[PBEsol] Ba₂AcLaO₄I₂ [Pm], Amm2-type order, 71% pairs of dissimilar atoms: energy per atom referenced to the Amm2-ordered phase with 53% unlike pairs = -6.878 meV/atom